Computed values

α-cristobalite SiO2(101) with 4.9 single silanols per nm², band of the Si-O stretch of OH bonded to Hf and Si (one mode per cell) at the reacting site before the step O-HfI3* + H2O → O-HfI2(OH)* + HI (earlier: HfI4 binds at O-H and loses I as HI), 1.6 nm² cell / r²SCAN+rVV10 / mean length of the bonds involved in the stretch 1.679 Å / axial component of the bond's Cartesian interatomic force constant 18.0 eV/Å²
Si(001)-(2×1):H surface, band of the Si-B stretch of BH2 bonded to two Si (the lower in wavenumber of 2 such; one mode per cell) at the reacting site after the step BH3(g) + H* → BH2* + H2(g) (at a surface Si atom), lateral cell size 2.4 nm² / DFT (PBEsol) (remark: other bonds also changed, which the equation doesn't show; the product may have lower forms) / mean length of the bonds involved in the stretch 2.073 Å
β-phase Si3N4 (0001) surface with areal densities of 6.0 NH2/nm² and 6.0 NH/nm², band of the symmetric C-H stretch of CH2 bonded to C and N (mixed with the symmetric C-H stretch of CH3 bonded to N; one mode per cell) at the reacting site before the step N-Hf(NH2)(NEtMe)2* + NH3 → N-Hf(NH2)2(NEtMe)* + HNEtMe (earlier: Hf(NEtMe)4 binds at N-H and loses NEtMe as HNEtMe, then NH3 replaces the grafted group's NEtMe with NH2, releasing HNEtMe), lateral cell size 1.5 nm² / rev-vdW-DF2 / mean length of the bonds involved in the stretch 1.116 Å